Calculated properties

| compound | space group | method | remark | heat of formation [eV per atom] |
|---|---|---|---|---|
| AuNbTiMn | P4mm | hybrid DFT (HSE06) | - | -0.20 |
| Zr2CdZn6 | P6/mmm | hybrid DFT (HSE06) | doubtful: it includes the strain energy of another functional's geometry | -0.19 |
| Sn5C4Ge | I-4m2 | PET-MAD-S 1.6 (machine-learned potential) | - | 0.69 |
| Fe4Cs2Se3S | Amm2 | SevenNet-l3i5 (machine-learned potential) | - | -0.54 |
| Zr3Te2S2Se2 | Cm | rVV10 | - | -1.27 |
| HfSc4Mg3 | P4/mmm | rVV10 | doubtful: it includes the strain energy of another functional's geometry | -0.02 |
| AgCuIn2S4 | I-4 | DFT (r2SCAN) | - | -0.62 |
| TlLiCd3O4 | Cm | hybrid DFT (HSE06) | - | -1.04 |
| GeSnS2 | Amm2 | rVV10 | - | -0.48 |
| In3Ba3Ge2SbO14 | P321 | DFT (r2SCAN) | - | -2.23 |
| Ga2LuY3B2 | Cm | SG4 | - | -0.37 |
| HfV2S2Se4 | P3m1 | SCAN+rVV10 | doubtful: it includes the strain energy of another functional's geometry | -1.09 |
| Zn4CdSe5 | R3m | DFT (LDA) | - | -0.64 |
| NiSn3N | Cmcm | hybrid DFT (HSE06) | - | 0.36 |
| CuNCO | P21/m | r2SCAN+D3(BJ) | - | -0.34 |
| BiZrLa | P4/nmm | rVV10 | - | -0.56 |
| AlAgNaF6 | C2 | DFT (r2SCAN) | - | -2.76 |
| AuAgBr6 | P312 | hybrid DFT (HSE06) | doubtful: it includes the strain energy of another functional's geometry | -0.06 |
| magnesium indium selenide | I-42m | AM05 | doubtful: it includes the strain energy of another functional's geometry | -0.71 |
| Cu2HgSnS2Te2 | Fmm2 | DFT (PBEsol) | - | -0.19 |
| Au2Pd2Sr2Si3Ge | C2 | DFT (r2SCAN) | - | -0.64 |
| NiCu4Sn | F-43m | MS1 | - | 0.08 |
| Bi2Sn2Mg | Cmc21 | DFT (r2SCAN) | - | 0.03 |
| CuAu2Ta | P4/mmm | hybrid DFT (HSE06) | - | -0.04 |